{"compound": "brownmillerite-type In2Sr2O5", "system": "P-for-O substitution (P_O) (site 3 of 3), 10% P doping", "method": "PBEsol", "unit-cell parameter a [angstrom]": 15.37, "unit-cell edge length b [angstrom]": 6.758, "c-axis lattice parameter [angstrom]": 5.855, "average distance from the impurity site to the 2 nearest atoms [angstrom]": 2.573, "relative change in volume per atom [%]": 9.905}
{"compound": "Zn5MgO6", "space_group": "Cm, No. 8", "system": "Sn-for-Zn substitution (Sn_Zn) (site 1 of 5), 1 in every 15 substituted", "method": "PBEsol", "unit-cell parameter a [angstrom]": 11.95, "unit-cell edge length b [angstrom]": 3.263, "c-axis lattice parameter [angstrom]": 7.728, "average distance from the impurity site to the 4 nearest atoms [angstrom]": 2.237, "relative change in volume per atom [%]": 2.374}
{"compound": "Hf2SSeTe2", "space_group": "P3m1, No. 156", "method": "PBE+D3(BJ)", "unit-cell parameter a [angstrom]": 3.768, "c-axis lattice parameter [angstrom]": 12.61}
{"compound": "TiZrBa2O6", "space_group": "Amm2, No. 38", "system": "Ga-for-Ti substitution (Ga_Ti), 1 in every 4 substituted", "method": "PBE", "unit-cell parameter a [angstrom]": 8.137, "unit-cell edge length b [angstrom]": 5.929, "c-axis lattice parameter [angstrom]": 5.956, "average distance from the impurity site to the 4 nearest atoms [angstrom]": 1.954, "relative change in volume per atom [%]": -0.044}